DFT results

With r2SCAN meta-GGA, we obtain for Sc₅Pt₂As (I4/mcm, no. 140) a width of the energy range where the principal components of Re ε differ in sign of 0.00 eV and an average interband ε₂ between 800 and 2500 nm of 39.
With r2SCAN meta-GGA, we obtain for Ba₂Au₃Al₄Sn (P4̄m2, no. 115) a bulk modulus K of 69 GPa.
Calculations on Cu₂Au₆Zn (C2/m, no. 12) with r2SCAN meta-GGA yield a main component V_zz of the EFG tensor at Cu of -0.63 ×10²¹ V/m², a Cu-site field-gradient asymmetry parameter of 0.13, a Cu quadrupolar coupling magnitude of 3.33 MHz, a highest ν_NQR(Cu) of 1.67 MHz, a main component V_zz of the EFG tensor at Zn of -2.63 ×10²¹ V/m² and a Zn-site field-gradient asymmetry parameter of 0.88.
With r2SCAN+rVV10, we obtain for LaInSnBi (Pmmm) a CIELAB lightness L* of 85, a color coordinate a* of 1, a CIE b* of 5 and a colour coordinate C* (CIELAB) of 5.
Calculations on NiFePa2O8 (I-4) with r2SCAN+U shifted to the HSE06 gap yield a RI (long-wavelength limit) of 2.39, a clamped-ion dielectric permittivity ε(∞) of 5.69, an index of refraction at 589 nm of 2.55, a birefringence in the long-wavelength limit of 0.041, a double refraction for 589 nm light of 0.075 and a photon energy hν at the 1 per micron onset of direct absorption of 2.67 eV.
Calculations on C₁₂H₁₂Cu₃N₈ (P1̄, no. 2) with r2SCAN+rVV10 yield a nearest-neighbour bond length d(C–H) of 1.08 Å, a nearest-neighbour bond length d(C–N) of 1.34 Å and a nearest-neighbour bond length d(Cu–N) of 1.84 Å.
With r2SCAN meta-GGA, we obtain for Ag₂InBS₄ (I4̄, no. 82) a bulk modulus K of 74 GPa.
Calculations on Ca₂Pd₂In (C2/c, no. 15) with r2SCAN meta-GGA yield a main component V_zz of the EFG tensor at Ca of 1.94 ×10²¹ V/m², a Ca-site field-gradient asymmetry parameter of 0.91, a Ca quadrupolar coupling magnitude of 1.91 MHz, a highest ν_NQR(Ca) of 0.373 MHz, a main component V_zz of the EFG tensor at In of -6.91 ×10²¹ V/m² and an In-site field-gradient asymmetry parameter of 0.14.
With r2SCAN meta-GGA, we obtain for Au₄InBi (F4̄3m, no. 216) a ΔH_f of 0.0 eV atom⁻¹.
With r2SCAN meta-GGA, we obtain for Y₂RhSn₄ (Amm2, no. 38) a 4d-projected electron count per Y site in the occupied bands of 2.1, an occupied Y 4d band center relative to the Fermi level of -2.24 eV, a 4d-projected electron count per Rh site in the occupied bands of 8.5, an occupied Rh 4d band center relative to the Fermi level of -2.79 eV, a 5s-projected electron count per Sn site in the occupied bands of 1.4 and an occupied Sn 5s band center relative to the Fermi level of -7.70 eV.
Calculations on Ta₂FeRuAs₂ (Pm, no. 6) with r2SCAN meta-GGA yield an electron band mass of 0.34 mₑ.
With r2SCAN meta-GGA, we obtain for LaAgOS (P4bm) a non-SOC r2SCAN band gap of 2.11 eV.
With r2SCAN+rVV10, we obtain for C₁₈H₃₀N₄O₈S₂ (P1̄, no. 2) a Bader volume averaged over C sites of 8.1 Å³, a Bader volume averaged over H sites of 5.9 Å³, a Bader volume averaged over O sites of 17.4 Å³, a Bader volume averaged over N sites of 11.9 Å³ and a Bader volume averaged over S sites of 16.6 Å³.
With r2SCAN with spin–orbit coupling, we obtain for LaCu₄Ga (F4̄3m, no. 216) a r2SCAN gap with SOC of 0.11 eV.
Calculations on Ba2Ni2Cu (Immm) with r2SCAN meta-GGA yield a Ni quadrupolar coupling magnitude of 14.0 MHz, a highest ν_NQR(Ni) of 8.07 MHz, a main component V_zz of the EFG tensor at Cu of -5.46 ×10²¹ V/m², a Cu-site field-gradient asymmetry parameter of 0.95, a Cu quadrupolar coupling magnitude of 29.1 MHz and a highest ν_NQR(Cu) of 16.6 MHz.
With r2SCAN meta-GGA, we obtain for ZrNbGe₂Sb₂ (P4mm, no. 99) an elastic shear modulus of 85.0 GPa, a Young's modulus of elasticity of 205 GPa, a Poisson coefficient of 0.21, a crystal density of 7.88 g/cm3, a modulus of hydrostatic compression of 117 GPa and a universal anisotropy index (5G_V/G_R + K_V/K_R − 6) of 0.14.